DFT results

When the gas-phase reaction SiEt4 + H2O → SiEt3(OH) + C2H6 is calculated with transition-state theory on r2SCAN-D4//PBE0-D3(BJ) (remark: not checked against measurements; the barrier from the reactants' complex may be much higher), the log10 of the rate per molecule in s⁻¹ at a co-reactant partial pressure of 100 Pa and 200 °C is -18.7, the log10 of the rate per molecule in s⁻¹ at a co-reactant partial pressure of 100 Pa and 300 °C is -14.9 and the log10 of the rate per molecule in s⁻¹ at a co-reactant partial pressure of 100 Pa and 400 °C is -12.3.

When the gas-phase reaction BiH3 + H2O → BiH2(OH) + H2 is calculated with transition-state theory on PBE0-D3(BJ) (remark: not checked against measurements; the barrier from the reactants' complex may be much higher), the log10 of the rate per molecule in s⁻¹ at a co-reactant partial pressure of 100 Pa and 200 °C is -12.9, the log10 of the rate per molecule in s⁻¹ at a co-reactant partial pressure of 100 Pa and 300 °C is -10.0 and the log10 of the rate per molecule in s⁻¹ at a co-reactant partial pressure of 100 Pa and 400 °C is -8.0.

When the gas-phase reaction HfCp2Me2 + HF → HfCpMe2F + CpH is calculated with transition-state theory on ωB97M(2)//PBE0-D3(BJ) (remark: not checked against measurements; the barrier from the reactants' complex may be much higher), the log10 of the rate per molecule in s⁻¹ at a co-reactant partial pressure of 100 Pa and 200 °C is -5.3, the log10 of the rate per molecule in s⁻¹ at a co-reactant partial pressure of 100 Pa and 300 °C is -3.8 and the log10 of the rate per molecule in s⁻¹ at a co-reactant partial pressure of 100 Pa and 400 °C is -2.7.

When the gas-phase reaction Rh(acac)3 + HF → RhF(acac)2 + Hacac (acac: acetylacetonato) is calculated with transition-state theory on ωB97M(2)//PBE0-D3(BJ) (remark: not checked against measurements; the saddle lies below the separated products; the barrier from the reactants' complex may be much higher), the log10 of the rate per molecule in s⁻¹ at a co-reactant partial pressure of 100 Pa and 200 °C is -8.3, the log10 of the rate per molecule in s⁻¹ at a co-reactant partial pressure of 100 Pa and 300 °C is -6.3 and the log10 of the rate per molecule in s⁻¹ at a co-reactant partial pressure of 100 Pa and 400 °C is -4.8.

We ran transition-state theory on ωB97M(2)//PBE0-D3(BJ) on the gas-phase reaction La(NEt2)3 + NH3 → La(NH2)(NEt2)2 + HNEt2 (remark: not checked against measurements; the saddle lies below the separated products; the reactants first form a complex; the barrier from the reactants' complex may be much higher) and found that its log10 of the rate per molecule in s⁻¹ at a co-reactant partial pressure of 100 Pa and 200 °C is 6.2, its log10 of the rate per molecule in s⁻¹ at a co-reactant partial pressure of 100 Pa and 300 °C is 5.6 and its log10 of the rate per molecule in s⁻¹ at a co-reactant partial pressure of 100 Pa and 400 °C is 5.1.

We ran transition-state theory on PBE0-D3(BJ) on the gas-phase reaction SiMe3(NEt2) + NH3 → SiMe3(NH2) + HNEt2 (remark: not checked against measurements; the barrier from the reactants' complex may be much higher) and found that its log10 of the rate per molecule in s⁻¹ at a co-reactant partial pressure of 100 Pa and 200 °C is -13.1, its log10 of the rate per molecule in s⁻¹ at a co-reactant partial pressure of 100 Pa and 300 °C is -10.5 and its log10 of the rate per molecule in s⁻¹ at a co-reactant partial pressure of 100 Pa and 400 °C is -8.6.

We ran transition-state theory on PBE0-D3(BJ) on the gas-phase reaction Si3H8 + HF → SiH(SiH3)2F + H2 (remark: not checked against measurements; the barrier from the reactants' complex may be much higher) and found that its log10 of the rate per molecule in s⁻¹ at a co-reactant partial pressure of 100 Pa and 200 °C is -11.0, its log10 of the rate per molecule in s⁻¹ at a co-reactant partial pressure of 100 Pa and 300 °C is -8.5 and its log10 of the rate per molecule in s⁻¹ at a co-reactant partial pressure of 100 Pa and 400 °C is -6.8.

When the gas-phase reaction SiCl4 + HF → SiFCl3 + HCl is calculated with transition-state theory on r2SCAN-D4//PBE0-D3(BJ) (remark: not checked against measurements; the barrier from the reactants' complex may be much higher), the log10 of the rate per molecule in s⁻¹ at a co-reactant partial pressure of 100 Pa and 200 °C is -8.1, the log10 of the rate per molecule in s⁻¹ at a co-reactant partial pressure of 100 Pa and 300 °C is -6.1 and the log10 of the rate per molecule in s⁻¹ at a co-reactant partial pressure of 100 Pa and 400 °C is -4.7.

We ran transition-state theory on PBE0-D3(BJ) on the gas-phase reaction Te(tBu)2 + HF → Te(tBu)F + isobutane (remark: not checked against measurements; the barrier from the reactants' complex may be much higher) and found that its log10 of the rate per molecule in s⁻¹ at a co-reactant partial pressure of 100 Pa and 200 °C is -17.8, its log10 of the rate per molecule in s⁻¹ at a co-reactant partial pressure of 100 Pa and 300 °C is -14.1 and its log10 of the rate per molecule in s⁻¹ at a co-reactant partial pressure of 100 Pa and 400 °C is -11.6.

We ran transition-state theory on ωB97M-V//PBE0-D3(BJ) on the gas-phase reaction Ru(EtCp)Me(CO)2 + H2 → RuHMe(CO)2 + EtCpH (remark: not checked against measurements; oxidative addition wasn't searched) and found that its log10 of the rate per molecule in s⁻¹ at a co-reactant partial pressure of 100 Pa and 200 °C is -22.2, its log10 of the rate per molecule in s⁻¹ at a co-reactant partial pressure of 100 Pa and 300 °C is -17.6 and its log10 of the rate per molecule in s⁻¹ at a co-reactant partial pressure of 100 Pa and 400 °C is -14.4.

When the gas-phase reaction Si3H8 + H2O → SiH(SiH3)2(OH) + H2 is calculated with transition-state theory on PBE0-D3(BJ) (remark: not checked against measurements; the barrier from the reactants' complex may be much higher), the log10 of the rate per molecule in s⁻¹ at a co-reactant partial pressure of 100 Pa and 200 °C is -12.7, the log10 of the rate per molecule in s⁻¹ at a co-reactant partial pressure of 100 Pa and 300 °C is -10.0 and the log10 of the rate per molecule in s⁻¹ at a co-reactant partial pressure of 100 Pa and 400 °C is -8.1.

When the gas-phase reaction Mo(EtCp)2H2 + H2 → Mo(EtCp)H3 + EtCpH is calculated with transition-state theory on PBE0-D3(BJ) (remark: not checked against measurements; the saddle lies below the separated products; a ground state's spin is unsure; the products need a change of spin; oxidative addition wasn't searched), the log10 of the rate per molecule in s⁻¹ at a co-reactant partial pressure of 100 Pa and 200 °C is -25.5, the log10 of the rate per molecule in s⁻¹ at a co-reactant partial pressure of 100 Pa and 300 °C is -20.3 and the log10 of the rate per molecule in s⁻¹ at a co-reactant partial pressure of 100 Pa and 400 °C is -16.7.

We ran transition-state theory on CCSD(T)//PBE0-D3(BJ) on the gas-phase reaction Rh(hfac)(C2H4)2 + H2 → RhH(C2H4)2 + Hhfac (hfac: hexafluoroacetylacetonato) (remark: not checked against measurements; the saddle lies below the separated products; oxidative addition wasn't searched) and found that its log10 of the rate per molecule in s⁻¹ at a co-reactant partial pressure of 100 Pa and 200 °C is -8.6, its log10 of the rate per molecule in s⁻¹ at a co-reactant partial pressure of 100 Pa and 300 °C is -6.3 and its log10 of the rate per molecule in s⁻¹ at a co-reactant partial pressure of 100 Pa and 400 °C is -4.7.

We ran transition-state theory on PBE0-D3(BJ) on the gas-phase reaction CoCp(cod) + NH3 → Co(NH2)(cod) + CpH (cod: 1,5-cyclooctadiene) (remark: not checked against measurements; the products need a change of spin; the barrier from the reactants' complex may be much higher) and found that its log10 of the rate per molecule in s⁻¹ at a co-reactant partial pressure of 100 Pa and 200 °C is -19.3, its log10 of the rate per molecule in s⁻¹ at a co-reactant partial pressure of 100 Pa and 300 °C is -15.4 and its log10 of the rate per molecule in s⁻¹ at a co-reactant partial pressure of 100 Pa and 400 °C is -12.7.

We ran transition-state theory on ωB97M(2)//PBE0-D3(BJ) on the gas-phase reaction SiH2Me2 + H2O → SiHMe2(OH) + H2 (remark: not checked against measurements; the barrier from the reactants' complex may be much higher) and found that its log10 of the rate per molecule in s⁻¹ at a co-reactant partial pressure of 100 Pa and 200 °C is -14.3, its log10 of the rate per molecule in s⁻¹ at a co-reactant partial pressure of 100 Pa and 300 °C is -11.3 and its log10 of the rate per molecule in s⁻¹ at a co-reactant partial pressure of 100 Pa and 400 °C is -9.2.

We ran transition-state theory on ωB97M-V//PBE0-D3(BJ) on the gas-phase reaction SiHMe3 + HF → SiHMe2F + CH4 (remark: not checked against measurements; the barrier from the reactants' complex may be much higher) and found that its log10 of the rate per molecule in s⁻¹ at a co-reactant partial pressure of 100 Pa and 200 °C is -13.1, its log10 of the rate per molecule in s⁻¹ at a co-reactant partial pressure of 100 Pa and 300 °C is -10.3 and its log10 of the rate per molecule in s⁻¹ at a co-reactant partial pressure of 100 Pa and 400 °C is -8.3.